ordered Sn0.5Ge0.5Se (R3m); optB86b-vdW; net moment: 0.00 μB/atom